Computed values

lithium niobite (LiNbO2)
functional: HSE06, with r²SCAN's spin-orbit correction
calculated absorber band gap in the cell: 2.36 eV